Calculated properties

r2SCAN with spin–orbit coupling gives Ti$_{5}$VCo$_{4}$ (space group No. 123) a magnetic anisotropy energy density of -0.12 MJ/m³ and a MAE of -0.020 meV per magnetic atom.